Formula & Space group & Method & Theoretical Eg [eV] \\
\hline
Ba3Mg2 & P4/mmm & r²SCAN & 0.00 \\